At the RPBE//r²SCAN+rVV10 level, the reaction O-H* + GaCl3 → O-GaCl2* + HCl (first ligand exchange) on hydroxylated rutile SnO2(110), with 4.7 terminal OH and 4.7 bridging OH per nm² (1.29 nm² cell) (remark: not checked against measurements; other bonds change too; sensitive to the slab's thickness) shows an E_ads of the unreacted molecule (negative = bound) of -0.45 eV.
At the DD-PBE0 on HSE06 geometries level, the Ca-Mg pair (CaAl–MgAl) in alpha-Al2O3 (charge -1, spin 1/2, about C1 symmetry) shows a combined contribution of all aluminum atoms to the net spin magnetisation of -0.01 electrons, a combined contribution of all calcium atoms to the net spin magnetisation of 0.02 electrons, a combined contribution of all magnesium atoms to the net spin magnetisation of -0.01 electrons and a combined contribution of all oxygen atoms to the net spin magnetisation of 1.00 electrons.